{"formula": "Ir4AgCu intermetallic", "sg": "Amm2, orthorhombic", "xc": "SOGGA", "remark": "doubtful: it includes the strain energy of another functional's geometry", "formation energy per atom [eV/atom]": 0.35}
{"formula": "Sn3Ge2C7", "sg": "P3m1, trigonal", "xc": "DFT-LDA", "remark": "doubtful: it includes the strain energy of another functional's geometry", "formation energy per atom [eV/atom]": 1.02}
{"formula": "Sr4AuHg3 intermetallic", "sg": "Pmm2, orthorhombic", "xc": "SCAN+rVV10", "remark": "doubtful: it includes the strain energy of another functional's geometry", "formation energy per atom [eV/atom]": -0.72}
{"formula": "HfTaCoSi2", "sg": "I-4m2", "xc": "r²SCAN", "formation energy per atom [eV/atom]": -0.39}
{"formula": "ordered Sr2Al2.5Ga0.5", "sg": "Amm2, orthorhombic", "xc": "r²SCAN", "formation energy per atom [eV/atom]": -0.31}
{"formula": "Ti2ZrCr2CN4", "sg": "Imm2, orthorhombic", "xc": "MS-PBEl", "remark": "doubtful: it includes the strain energy of another functional's geometry", "formation energy per atom [eV/atom]": -1.04}
{"formula": "Mg2Zr2Sc", "sg": "I4/mmm", "xc": "r²SCAN", "formation energy per atom [eV/atom]": 0.00}
{"formula": "FePd4Mn4 intermetallic", "sg": "C2/m, monoclinic", "xc": "HSE", "remark": "not the ground state; doubtful: it includes the strain energy of another functional's geometry", "formation energy per atom [eV/atom]": -0.39}
{"formula": "UCo2 intermetallic", "sg": "Fd-3m, cubic", "xc": "SevenNet-l3i5 (machine-learned potential)", "formation energy per atom [eV/atom]": -0.28}
{"formula": "cesium indium sulfide CsIn5S8", "sg": "C2/m, monoclinic", "xc": "MS-B86bl", "remark": "doubtful: it includes the strain energy of another functional's geometry", "formation energy per atom [eV/atom]": -0.62}
{"formula": "NbMo3CN3", "sg": "P3m1", "xc": "SevenNet-0 (machine-learned potential)", "formation energy per atom [eV/atom]": -0.40}
{"formula": "TaNiGe", "sg": "Pnma", "xc": "DFT-LDA", "formation energy per atom [eV/atom]": -0.52}
{"formula": "Ti6AlGa2N3", "sg": "C2/m", "xc": "r²SCAN", "formation energy per atom [eV/atom]": -1.26}
{"formula": "nickel boride NiB4", "sg": "R-3m, rhombohedral", "xc": "OFR2", "formation energy per atom [eV/atom]": -0.05}
{"formula": "silver strontium tin selenide Ag2SrSnSe4", "sg": "I-42m, tetragonal", "xc": "PET-MAD-S 1.6 (machine-learned potential)", "formation energy per atom [eV/atom]": -0.81}
{"formula": "ZnSnHg4S2Se4", "sg": "Cm", "xc": "r²SCAN", "formation energy per atom [eV/atom]": -0.31}